Calculations on a (11-20)-oriented Pb3C2Ge surface [P3m1] (d_slab = 4.0 Å) with LDA (remark: doubtful) yield a calculated Eg^dir of 0.608 eV.
Calculations on monoclinic indium monoselenide with LDA yield a calculated Eg^dir of 0.878 eV. Experiment gives InSe (rhombohedral, R3m) a smallest direct gap of 1.35 eV.
Calculations on a (11-20)-oriented Mg3O2Se surface [P-3m1] (d_slab = 6.6 Å) with PBE yield a calculated Eg^dir of 0.723 eV.
Calculations on Al3As2Sb [Imm2] with HSEsol yield a calculated Eg^dir of 1.672 eV.